tetragonal GaInCdSe$_{4}$ (space group I$\bar{4}$, no. 82); DFT-r2SCAN; mass density: 5.30 g/cm³; cohesive energy E$_{c}$: 3.08 eV/atom
orthorhombic samarium(III) telluride (space group Pnma, no. 62); DFT-r2SCAN; mean atomic volume: 32 Å³/atom
hexagonal MoWS$_{4}$ (space group P$\bar{6}$m2, no. 187), carriers: electrons; DFT-HSE06; m$_{e}$* (HSE06, lightest direction): 0.45 m_0; maximum eigenvalue of the electron effective mass tensor at the HSE06 level: 0.52 m_0; conduction-band DOS effective mass from HSE06: 1.10 m_0; assured DOS mass m$_{d}$* for electrons from HSE06: 1.09 m_0; HSE06 Fermi surface complexity factor for electrons: 3.3; assured Fermi surface complexity factor for electrons from HSE06: 3.3
CuCo3O4 (space group C2/m); r2SCAN+U; mass density: 6.49 g/cm³; decomposition energy (negative if stable): 35 meV atom⁻¹
trigonal CsRhSe$_{2}$O$_{8}$ (space group P$\bar{3}$, no. 147); DFT-HSE06; calculated E$_{g}$ (direct): 3.91 eV
BaP3 (space group C2/m); r2SCAN+rVV10; magnetic moment: 0.0 μB/atom
rhombohedral barium titanate (space group R3m, no. 160); r2SCAN, of the electrons alone, at long wavelengths; refractive index: 1.593; Δn: 0.195 [observed: BaTiO3 (P4mm): refractive index 2.4 (average index), size of the birefringence 0.07 (single crystal)]
tetragonal VAcO$_{4}$ (space group I4$_{1}$/amd, no. 141); DFT-HSE06; calculated E$_{g}$ (direct): 4.74 eV
trigonal ThNiS$_{2}$ (space group P3m1, no. 156); r2SCAN, of the electrons alone, at long wavelengths; refractive index: 3.740; Δn: 0.169
cubic double perovskite strontium aluminum niobate; the Bethe-Salpeter equation (on r2SCAN's bands); BSE binding energy of the lowest singlet exciton: 0.885 eV; energy of the lowest singlet exciton relative to the lowest triplet: 217.5 meV
tetragonal BiRb$_{2}$F$_{5}$ (space group P4mm, no. 99); DFT-r2SCAN; electron density-of-states effective mass: 1.42 m_0; effective electron mass m$_{n}$* in the direction of lowest mass: 0.31 m_0; electron effective mass in the heaviest direction: 3.50 m_0; vertical energy gap from the conduction band edge to the next band up: 0.91 eV; hole DOS mass: 3.54 m_0; minimum eigenvalue of the hole effective-mass tensor: 0.85 m_0
orthorhombic Pa$_{3}$LiS$_{8}$ (space group Amm2, no. 38); r2SCAN+rVV10; frequency of the lowest-lying optic mode at the zone centre: 21 cm^-1; maximum zone-center phonon frequency with LO-TO splitting: 440 cm^-1
β-MoB2 (space group R-3m); DFT-r2SCAN; hyperbolic bandwidth: 0.00 eV; CIELAB chroma C*$_{ab}$: 4; CIE 1976 lightness (L*): 74; CIE a*: 0.00; yellowness (b*): 4; lowest plasma energy E$_{p}$ over electric-field directions: 5.58 eV
rhombohedral Cu$_{3}$YTe$_{3}$ (space group R$\bar{3}$, no. 148); DFT-HSE06; calculated E$_{g}$ (direct): 1.77 eV [observed: Cu3YTe3 (trigonal, P-3): band gap 0.72 eV (thermal gap from conductivity)]
tetragonal TiCdAg$_{2}$S$_{4}$ (space group I$\bar{4}$, no. 82); r2SCAN+rVV10; E$_{f}$: -0.8 eV/atom
monoclinic In$_{3}$Sr$_{4}$Ge$_{4}$ (space group C2/m, no. 12); DFT-r2SCAN; hyperbolic bandwidth: 0.10 eV; CIELAB chroma C*$_{ab}$: 4; CIE 1976 lightness (L*): 75; CIE a*: 3; yellowness (b*): -4; lowest plasma energy E$_{p}$ over electric-field directions: 1.81 eV